Compound & Symmetry & Case & Functional & Remark & Result \\
\hline
PdRuSi & P4/nmm & - & TPSS & doubtful: it includes the strain energy of another functional's geometry & formation energy from the elements -0.3 eV/atom \\
Sn₂Gd₂O₇ & Fd3̄m & [110], [001] shear strain component = +5.4% & DFT-HSE06 & - & magnetization M 1.3 μB/atom \\
Mg3Y4Ga & P4/mmm & +4.5% biaxial strain in the (001) plane & AM05 & - & density of electronic states g(E) within roughly 0.2 eV on either side of the Fermi level 1.092 states/eV per atom \\
Ni₄CoY₂Si₃ & P4̄m2 & at 2 GPa & DFT-PBEsol & - & volume strain εV -1.265 % \\
Cd₄SnS₂Te₃ & I4mm & - & PET-OMAD-S (machine-learned potential) & - & lowest optical phonon frequency at Γ (imaginary shown as negative) -88.15 cm⁻¹ \\
PtMn₄TaC₂ & Immm & - & DFT-r2SCAN & - & computed bandgap 0.0 eV \\
Rb2CaBr2I2 & I4/mmm & - & DFT-PBEsol & without LO-TO splitting & ω_max(Γ) 229 cm⁻¹ \\
PdZr₆Se₂ & P6̄2m & - & DFT-r2SCAN & - & lattice parameter along the a axis 7.523 angstrom; c 3.696 angstrom; mass per unit volume 7.439 g/cc; mean NN distance 2.791 angstrom; minimum first-shell distance around Pd 2.669 angstrom; largest Pd–ligand distance in the first coordination shell 2.669 angstrom \\
Mn₃MgTe₄ & P4̄3m & - & BLYP & not the ground state; doubtful: it includes the strain energy of another functional's geometry & formation energy from the elements -0.4 eV/atom \\
Ga₂Hf₃ & P4/mbm & - & DFT (LDA) & - & formation energy from the elements -0.5 eV/atom \\
Al₄CO₄ & Cmc2₁ & uniaxially strained by +1.5% along [001] & HSE06@PBE & - & computed bandgap 5.1 eV \\
MgCdCu4P4 & C2/m & - & vdW-DF-cx & - & density of electronic states g(E) within roughly 0.2 eV on either side of the Fermi level 0.472 states/eV per atom \\
B₃P₂As & P3m1 & - & DFT-HSE06 & - & computed lowest direct bandgap 3.530 eV; mh* (harmonic average over directions) 0.260 m₀ \\
Ga₂CoMgSr & P4/mmm & ↑↓↑↓ spin stacking of (001) planes & DFT-PBEsol & - & lattice parameter along the a axis 4.602 angstrom; c 4.766 angstrom; mass per unit volume 5.105 g/cc; mean NN distance 2.508 angstrom \\
Ni₇Ge & P6̄m2 & (0001)-plane biaxial strain: +3.6% & DFT-PBEsol & - & magnetization M 0.3 μB/atom \\
PbHgCu₂S₃Se & Cm & - & vdW-DF2 & - & formation energy from the elements -0.3 eV/atom \\